{"compound": "TiMnAl2", "space_group": "P4/mmm", "method": "HSE06 hybrid DFT", "computed band gap [eV]": 0.00}
{"compound": "ordered CaMnRhAs0.5P1.5", "space_group": "C2", "method": "optB86b-vdW", "mean density of states in a window of roughly ±0.4 eV centred on EF [states/eV per atom]": 0.512}
{"compound": "SiO2", "space_group": "Pna21", "method": "HSE06+BSE", "binding energy E_bind of the lowest momentum-direct exciton [eV]": 1.417, "real part of the complex refractive index at 589 nm with excitonic effects": 1.564, "measured": "SiO2 (quartz, P3121): refractive index 1.544 (at 589 nm, birefringent); SiO2 (α-quartz, P3121): exciton binding energy 0.6 eV (single crystal, approximate, absorption edge minus first exciton peak)"}
{"compound": "Al4NP2As", "space_group": "R3m", "system": "on the lattice of Ga4NP2As", "method": "GGA-PBEsol", "computed band gap [eV]": 0.00}
{"compound": "Zn7Sb", "space_group": "P-6m2", "method": "GGA-PBEsol", "E_form [eV/atom]": 0.14}
{"compound": "MgBe5S2Te4", "space_group": "P3m1", "method": "r2SCAN meta-GGA", "softest optical mode frequency at q = 0 (negative if unstable) [cm-1]": 32.48}
{"compound": "Zn3Zr2TiN6", "space_group": "C2/m", "method": "HSE06 hybrid DFT", "electron effective mass [mₑ]": 0.60}
{"compound": "Pd2Cl3F5", "space_group": "Cm", "method": "PET-MAD-S 1.6 (machine-learned potential)", "V/N [A^3/atom]": 16.2}
{"compound": "ordered Hg0.375Zn0.625S0.625Se0.375", "space_group": "P3m1", "method": "r2SCAN meta-GGA", "computed minimum direct band gap [eV]": 0.186}
{"compound": "zinc-blende GeC", "space_group": "F-43m", "method": "B1WC", "computed band gap [eV]": 2.46}
{"compound": "W3Ag", "space_group": "Immm", "method": "GGA-PBEsol", "bulk modulus B0 [GPa]": 263}
{"compound": "NaScAg2Cl6", "space_group": "R3", "system": "+1.5% biaxial strain in the (0001) plane, other dimensions held", "method": "r2SCAN meta-GGA", "strain energy per atom [meV/atom]": 2.574, "direction-averaged in-plane stress σip (positive for tension) [GPa]": 1.111}
{"compound": "CaLaPdCu", "space_group": "Amm2", "method": "r2SCAN meta-GGA", "mean density of states in a window of roughly ±0.2 eV centred on EF [states/eV per atom]": 0.657, "average band velocity magnitude at EF [10⁵ m/s]": 4.002, "direction-averaged ωp [eV]": 3.801, "orientationally averaged ρλ figure of merit [10⁻¹⁶ Ω m²]": 16.13}
{"compound": "ZrTaSeTe3", "space_group": "P3m1", "system": "+0.5% biaxial strain in the (0001) plane", "method": "rVV10", "softest optical mode frequency at q = 0 (negative if unstable) [cm-1]": 23.81}
{"compound": "Al3C", "space_group": "R-3m", "method": "GGA-PBEsol", "product of resistivity and electron mean free path in the ab plane [10⁻¹⁶ Ω m²]": 10.39, "(ρλ)_c [10⁻¹⁶ Ω m²]": 14.08}
{"compound": "AgInAt4", "space_group": "I-4", "system": "+0.8% biaxial strain in the (001) plane", "method": "GGA-PBEsol", "softest optical mode frequency at q = 0 (negative if unstable) [cm-1]": 19.68}